Computed values

Formula & Space group & Case & Functional & Remark & Result \\
\hline
HN(CH$_3$)$_2$ adsorbed on the nitrogen-terminated (10$\bar{1}$1) face of epsilon-phase TaN & - & - & rev-vdW-DF2 & this method missed its lab check on binding energies & adsorption Gibbs free energy ΔG$_{ads}$(T, p) at T = 200 °C and p = 10 Pa, harmonic approximation -0.62 eV; adsorption Gibbs free energy ΔG$_{ads}$(T, p) at T = 300 °C and p = 10 Pa, harmonic approximation -0.37 eV; adsorption Gibbs free energy ΔG$_{ads}$(T, p) at T = 400 °C and p = 10 Pa, harmonic approximation -0.12 eV \\
the reaction CH3O* → HCHO* + H* on W(110) & - & - & r2SCAN+rVV10//rev-vdW-DF2 & the same calculation in rev-vdW-DF2 missed its lab check & transition-state energy relative to the adsorbed reactant 0.86 eV \\
amorphous phase of In-Ga-Zn-O with 1:3:2 cation stoichiometry & - & O atom (bonded to 1 In and 2 Ga; 2.60 Å from the defect) at interstitial H (charge -1; as H on metal; nearest metals In at 1.7 Å, Zn at 1.9 Å, Ga at 2.3 Å, Ga at 2.9 Å and In at 3.3 Å) & r2SCAN meta-GGA & such values missed their lab check; a learned potential made the glass; usually not the lowest form at this charge & C_Q (e²qQ/h) of ¹⁷O 5.60 MHz; quadrupolar asymmetry 0.34 \\
clean (010)-oriented NiSi surface (Pnma convention, b shorter than a and c) & - & In atom (bonded to 2 C, and to 2 Ni of the surface) of intact adsorbed InMe3, coverage 0.89 per nm² & r2SCAN ΔSCF on r2SCAN+rVV10 geometries & its lab check passed, but had no case like this; the thin slab distorts; the surface is metastable, as it has a lower form; partly dissociated, with a bond stretched by over 18%; its calibration, in a metal, may not carry over; at best metastable, as a reacted form is lower & In 3d5/2 BE (vs. E$_F$, one-point calibration to experiment) 443.80 eV \\
adsorbed AlHCl on Al/Ir-terminated IrAl(110) & - & - & rev-vdW-DF2 & a bond is so stretched that an adsorbate may be little more than its pieces & d(Al_ads–Ir_surf), shortest 2.38 Å; shortest Al_ads–Al_surf distance 2.92 Å; d(H_ads–Ir_surf), shortest 1.64 Å; intra-adsorbate Al–Cl bond length 2.10 Å \\
vacant O site with F introduced at the defect near the boundary between HfO$_2$ and (001)-oriented Si & - & 0.3 Å into the amorphous HfO2 from interface 1, the upper (001) face of Si against HfO2 & r2SCAN meta-GGA & one site in one model; the defect moves or rebonds away from this site; a nearby site is lower; not checked against measurements & binding energy E$_b$ referenced to an isolated F atom, positive for a bound state, with the defect charge unchanged at 0 4.65 eV; dissociation energy to release a free F atom with the Fermi level at the VBM of Si (positive if bound) 5.90 eV; fluorine binding energy referenced to the free atom for a Fermi level in the middle of the silicon band gap (positive when bound) 5.52 eV; E$_b$ vs. free F atom (E$_F$ = E$_C$ of Si, positive if bound) 5.14 eV \\
pre-reaction complex of the gas-phase ligand exchange SiHCl3 + AlCl3 → SiCl4 + AlHCl2 & - & singlet & PW6B95-D3(BJ)//ωB97X-D3(BJ) & not checked against measurements & enthalpy at 298 K with respect to the infinitely separated reactants -38.9 kJ mol⁻¹ \\
Al3Ti & I4/mmm & free-standing 0.44 nm thick (101) film, D022 structure, 5 atomic layers, both faces Al-terminated and cut 0.87 Å above the next Al layer, 300 K, current along [010], by projection on atomic spheres & r2SCAN meta-GGA & magnetic here, unlike the bulk, perhaps spuriously; functionals differ widely on its moments & ballistic conductance projected onto layer 1 from the top (Al), normalised to the total 10.2 %; ballistic conductance projected onto layer 2 from the top (Al), normalised to the total 5.7 %; ballistic conductance projected onto layer 3 from the top (Ti), normalised to the total 68.3 % \\